First-principles data

crystal; symmetry; system; functional; result
GeScSbSe2Te2; I-4m2; ε = +2.4% along [001], all other strain components zero; r2SCAN; "energy relative to the unstrained structure 5.760 meV per atom; tension-positive uniaxial stress 2.666 GPa"
NbOCl3; P42/mnm; -3.6% (001) biaxial strain; PET-OMAD-S+D3(BJ) (machine-learned potential); "energy relative to the unstrained structure 6.912 meV per atom; average in-plane stress (tensile positive) -1.696 GPa"